## a-SiOCN containing 11 at.% H (Si$_{40}$O$_{40}$N$_{18}$C$_{10}$H$_{14}$ cell), reaction Si-N + CH3OH → Si-OCH3 + H-N of one molecule with one Si-N bond, at one 1.74 Å bond picked as typical, with the attacked Si bonded to 2 O and 2 N, and the leaving N to 3 Si at angles of 107° and 124° to the bond
r²SCAN on r²SCAN+rVV10 geometries results
remark: barely checked against measurements; the glass is a bond-switching model; probably about 0.2 eV too low, to judge by coupled cluster on molecules
TS energy (relative to the isolated molecule and bare glass): 2.17 eV
activation energy E$_a$ from the lowest-energy pre-reaction state at the bond: 2.58 eV